DFT results

Task: estimate the r2SCAN-D4//ωB97X-D3(BJ) result for the SOI + I channel of gas-phase SOI2 dissociation (remark: not checked against measurements).
Answer: bond dissociation energy (BDE) at 0 K 1.11 eV

Q: What does r2SCAN on PBEsol geometries give for randomly located oxygen interstitial defects (O_i) in PtSi [Pnma, orthorhombic] (3.0 defects per 100 lattice sites) (remark: the perfect host distorts too; many defects may have changed form on relaxing)?
A: The N(E_F) is 0.21 states/(eV atom).

Task: estimate the r2SCAN ΔSCF on r2SCAN+rVV10 geometries result for a surface Al atom (bonded to 6 Ni and 4 Al, and to O of the adsorbate; 0.1 Å above the adsorbate-free surface's top heavy atom; one of 2 alike) beside intact adsorbed O3 on clean NiAl(110) surface (surface coverage 1.08 nm⁻²) (remark: its lab check passed, but had no case like this; at best metastable, as a reacted form is lower).
Answer: Al 2p3/2 binding energy shift relative to the substrate peak 0.37 eV, initial-state component of the Al 2p3/2 binding energy shift with respect to the substrate line 0.42 eV and core-hole screening contribution to the Al 2p3/2 BE shift relative to the substrate signal -0.05 eV

Task: estimate the transition-state theory on r2SCAN-D4//PBE0-D3(BJ) result for the gas-phase reaction GaH2(NHtBu) → GaH + tBuNH2 (remark: not checked against measurements).
Answer: log10 of the high-pressure-limit unimolecular rate constant k∞ in s⁻¹ at 200 °C -11.7, log10 of the high-pressure-limit unimolecular rate constant k∞ in s⁻¹ at 300 °C -7.3 and log10 of the high-pressure-limit unimolecular rate constant k∞ in s⁻¹ at 400 °C -4.1

Q: What does CCSD(T)//PBE0-D3(BJ) give for the gas-phase reaction Ni(CO)4 → Ni(CO)3 + CO (remark: the same calculation in ωB97M-V missed its lab check; the program warned about an electronic state)?
A: The heat of reaction, ΔH, at 298 K is 124.8 kJ/mol.

Q: What does PBEsol ΔSCF on r2SCAN+rVV10 geometries give for an F atom (in F4HMoO; bonded to Mo, and to Hf of the surface; one of 2 alike) of the adsorbed product of the step O-MoF5* + H2O → O-MoF4(OH)* + HF (earlier: MoF6 binds at O-H and loses F as HF) on HfO2(-111) (monoclinic, hydroxylated, 2.3 terminal OH nm⁻² + 2.3 bridging OH nm⁻²) (surface coverage 0.76 nm⁻²) (remark: its lab check passed, but had no case like this; the product may have lower forms)?
A: The F 1s XPS binding energy referred to the vacuum level of the surface before adsorption and calibrated to a single measured peak is 690.10 eV.

Q: What does ωB97M-V//r2SCAN+rVV10 give for α-cristobalite SiO2(101) (4.9 single silanols per nm²) with adsorbed AsCl3 (molecularly adsorbed at 0.61 per nm²) (remark: the same calculation in r2SCAN+rVV10 missed its lab check)?
A: The electronic adsorption energy ΔE_ads, exothermic negative is -0.58 eV.

Task: estimate the B3LYP-D4/C-PCM result for the intermediate in the aqueous cleavage of the Si-O bond of Si(OH)2-O in the ring Si(OH)2O(SiH2O)4 (a cluster model of SiO2) by OH⁻ (3 further explicit waters, etchant at 1 mol/L, associative path; at this point: adduct).
Answer: Si–O distance to the leaving group 1.795 Å

Q: What does r2SCAN meta-GGA give for an O atom (bonded to 1 In, 2 Ga and 1 Zn; to 2 In, 2 Ga and 1 Zn without the defect; 2.80 Å from the defect) at an O vacancy holding one H (charge -1; as H on metal; the missing O was bonded to 2 In and 1 Ga; nearest metals Ga at 1.7 Å, In at 2.1 Å, Zn at 2.7 Å, In at 3.4 Å and Zn at 3.5 Å) in amorphous mixed oxide of indium, gallium and zinc in the atomic proportions 4:2:3 (remark: not checked against measurements; a learned potential made the glass; it may ionize in a larger cell; metals trap two of the electrons, and in HSE06 such forms are almost never as stable as charge +1; includes a lasting rearrangement of the glass; without the cell's charged background, about 0.2 eV higher per unit of positive charge; with the core hole its sign may differ)?
A: The initial-state contribution to the O 1s binding energy shift from the average over O atoms in the defect-free film is -0.39 eV and the ΔE_B(O 1s, initial state) with respect to the same site in the defect-free cell is -0.19 eV.

Task: estimate the DFT (PBEsol) result for wurtzite AlN with Ti on 8.33% of the cation sites and C on 8.33% of the anion sites (stress-free, one quasi-random Al44Ti4C4N44 cell).
Answer: static dielectric constant perpendicular to c at fixed strain 9.20 and static dielectric constant parallel to c at constant strain, ε_∥^S 11.68

Task: estimate the harmonic transition-state theory on optB88-vdW//rev-vdW-DF2 result for SiH3SiH2SiH2* decomposition to SiH2SiH2* + SiH3* on an Ni-terminated δ-Ni2Si(100) slab with axes labelled so that b < a < c (remark: the same calculation in rev-vdW-DF2 missed its lab check on barriers; an earlier saddle may be higher).
Answer: log10 of the reverse rate constant in s⁻¹ at 300 °C, per site at unit coverages 6.2

Task: estimate the PBEsol ΔSCF on r2SCAN+rVV10 geometries result for a surface Ru atom (bonded to 9 Ru, and to O and C of the adsorbate; 1.2 Å below the adsorbate-free surface's top heavy atom; one of 2 alike) beside reacted W(CO)6 (split into C5O5W (on Ru) and CO (on Ru)) on Ru(0001)-(2×2) with 0.25 ML of O in hcp sites (surface coverage 0.99 nm⁻²) (remark: its lab check passed, but had no case like this; other products may be lower).
Answer: binding energy E_b of the ruthenium 3d5/2 level with respect to the Fermi energy after calibration to one experimental line 279.85 eV and Ru 3d5/2 binding energy shift relative to the substrate peak -0.14 eV

Q: What does rev-vdW-DF2 give for interstitial P in the subsurface of Ni/Si-terminated NiSi(111) (axes b < a < c, 1.3 P atoms/nm², most stable site 2.15 to 4.3 Å deep) (remark: metastable, as a structure with a displaced host atom lies over 1 eV lower)?
A: The maximum host-atom displacement Δr_max is 0.65 Å and the energy cost of distorting the host lattice is 2.37 eV.

Q: What does r2SCAN+rVV10 give for Fe on W(110) in pseudomorphic registry (2 monolayers)?
A: The vacuum level relative to the Fermi level is 4.16 eV, the shortest interfacial bond length to substrate W is 2.57 Å, the Bader charge q per atom, first atomic layer is -0.03 e, the abs(μ_spin) per atom (Hirshfeld, top layer) is 3.06 μ_B and the top-layer d-band centroid relative to the Fermi energy is -1.16 eV.

Q: What does PBEsol ΔSCF on r2SCAN+rVV10 geometries give for a surface Ti atom (bonded to H and 8 Si, and to C of the adsorbate; level with the adsorbate-free surface's top heavy atom; one of 2 alike) beside intact adsorbed GaEt3 on bare C54-TiSi2(001) (coverage 0.64 per nm²) (remark: its lab check passed, but had no case like this; the thin slab distorts; the surface is metastable, as it has a lower form; at best metastable, as a reacted form is lower)?
A: The Ti 2p3/2 binding energy shift relative to the substrate peak is 0.45 eV.

Q: What does r2SCAN+rVV10 give for defect-pyrochlore SrTiO3 (stress-free, space group Fd-3m) (remark: not checked against measurements; the defect-pyrochlore cell's phonons weren't tested)?
A: The mean bond distance around Sr is 2.527 Å, the effective coordination number (ECN) of strontium is 6, the mean bond distance around Ti is 1.967 Å and the effective coordination number (ECN) of titanium is 6.

Task: estimate the rev-vdW-DF2 result for an ordered monolayer of the carboxylic acid C7H6O2 (R-COOH → RCOO* + ½ H2, R = phenyl) on bare W(110) (4.72 molecules per nm², 2 per cell) (remark: this kind of calculation missed its lab check; such tilts were far too large).
Answer: tail tilt ⟨θ⟩ from the surface normal 12 deg

Q: What does optB88-vdW//rev-vdW-DF2 give for OH adsorbed on Mo(110) precovered with 6.2 O per nm² (1.12 nm² cell) (remark: the same calculation in rev-vdW-DF2 missed its lab check on clean surfaces)?
A: The formation energy relative to H2O(g) and H2(g) is -1.34 eV and the adsorption energy relative to that on the clean surface (positive = destabilized) is 0.13 eV.

Q: What does ωB97M-V//ωB97X-D3(BJ) give for gas-phase dissociative attachment (e + MoO(OH)2 → OH⁻ + MoO(OH)) (remark: not checked against measurements; a ground state's spin is unsure)?
A: The thermochemical onset at 0 K is 2.69 eV.

Task: estimate the r2SCAN-D4//ωB97X-D3(BJ) result for gaseous FeO(OH)⁺ (quintet, cation of: hydroxooxoiron) (remark: the triplet is spin-contaminated, so the true gap may differ much).
Answer: triplet energy relative to the quintet (without ZPE) 0.56 eV

Task: estimate the HSE06 ΔSCF on r2SCAN geometries result for C on N's site next to interstitial H in Si2N2O [Cmc21] (charge 0, atom: C with 1 H at 1.11 Å and 3 Si at 1.82 to 1.83 Å, part of the defect) (remark: such values missed their lab check).
Answer: C 1s XPS chemical shift vs. C on the N site (q = -1) 2.90 eV

Q: What does HSE06 on r2SCAN+rVV10 geometries give for wurtzite AlN with La on 8.33% of the cation sites ((0001) film at +1% biaxial strain, one quasi-random Al44La4N48 cell, uniform polarization reversal through the layered hexagonal structure)?
A: The computed bandgap (at the transition state) is 3.6 eV.

Q: What does DFT (PBEsol) give for the Σ43 (335)[1-10] symmetric tilt grain boundary in rock-salt TaC (remark: not checked against measurements)?
A: The grain-boundary energy, γ_GB is 2.206 J m-2.

Task: estimate the rev-vdW-DF2 on r2SCAN+rVV10 geometries result for one Ti atom on a free-standing octahedral (1T) PtS2 monolayer missing one S atom from the upper face and a nearest S atom from the lower face (remark: the same calculation in r2SCAN+rVV10 missed its lab check; the empty opening is metastable; a lower state that displaces an atom of the sheet isn't counted).
Answer: E_sheet + E_free atom − E_sheet+atom at the most stable site 6.29 eV

Task: estimate the r2SCAN+rVV10 result for AlMe2(OiPr) adsorbed on bare RuAl(110) (coverage 1.00 per nm², intact) (remark: at best metastable, as a reacted form is lower in r2SCAN+rVV10).
Answer: shortest Al-Ru bond length between adsorbate and surface 2.49 Å, shortest C-Ru bond length between adsorbate and surface 2.29 Å, shortest O-Al bond length between adsorbate and surface 1.93 Å, largest-magnitude change in Al-C bond length on adsorption (signed) 0.251 Å, largest-magnitude change in Al-O bond length on adsorption (signed) 0.140 Å and largest-magnitude change in C-H bond length on adsorption (signed) 0.028 Å

Q: What does B2GP-PLYP-D3(BJ)//ωB97X-D3(BJ) give for In(NH2)3(g) dissociating to In(NH2)2(g) and NH2(g) (remark: not checked against measurements)?
A: The bond dissociation energy (BDE) at 0 K is 3.00 eV.

Task: estimate the LAK on r2SCAN geometries result for an In atom (bonded to 5 O at 2.03 to 2.30 Å) in low-density amorphous structure of InGaZnO4 at 4.75 grams per cubic centimetre (undefected host, quenched structure no. 1) (remark: such values missed their lab check, which had only other elements; a learned potential made the glass).
Answer: nuclear quadrupole interaction constant C_Q(¹¹⁵In) -312 MHz

Q: What does r2SCAN+rVV10 give for one Co atom on free-standing monolayer 1H-WSe2 with O in place of one Se of the upper face (where it lands from above)?
A: The Bader charge of Co is 0.42 e, the site-projected moment of Co (Hirshfeld scheme) is 2.41 μ_B, the total spin magnetic moment is 3 μ_B, the shortest Co–O distance d_min is 2.02 Å, the shortest Co–Se distance d_min is 2.41 Å and the shortest Co–W distance d_min is 2.66 Å.

Task: estimate the RPBE//rev-vdW-DF2 result for the reaction Si3H8* → SiH3SiH2* + SiH3* on Si-terminated NbSi2(10-12) (remark: not checked against measurements).
Answer: reaction energy with each species adsorbed separately -0.93 eV

Q: What does optB88-vdW//rev-vdW-DF2 give for SiCl2I2_ads → SiCl2I_ads + I_ads on silicon-terminated TaSi2(10-12) (remark: the same calculation in rev-vdW-DF2 missed its lab check)?
A: The intrinsic activation energy of the surface step, from the adsorbed reactant is 0.11 eV and the transition-state energy referenced to the vapour-phase reactant is -0.54 eV.

Q: What does r2SCAN-D4//ωB97X-D3(BJ) give for the gas-phase dissociative ionization e⁻ + AlBr2I → AlBrI + Br⁺ + 2 e⁻ (remark: not checked against measurements)?
A: The thermochemical onset at 0 K is 15.90 eV.

Task: estimate the rev-vdW-DF2 result for subsurface fluorine occupying an interstitial position in Pt(111) (2.1 fluorine atoms per nm², in the most stable of the sites lying up to 2.15 Å under the surface) (remark: metastable, as a structure with a displaced host atom lies lower).
Answer: vertical position of F above the clean surface's outermost atoms -1.04 Å, distance between F and the closest Pt atom 2.06 Å and Bader charge on F -0.57 e